First-principles data

DFT-HSE06 predicts that an O vacancy (charge +1; the missing O was bonded to 1 In and 3 Zn; nearest metals Zn at 1.9 Å, Zn at 2.1 Å, In at 2.1 Å, Zn at 2.5 Å and Ga at 3.3 Å) in non-crystalline InGaZnO₄ (remark: not checked against measurements; a learned potential made the glass; it may ionize in a larger cell) has an energy relative to the mean of the two neighbouring charge states (positive if this form is never stable) of 0.29 eV.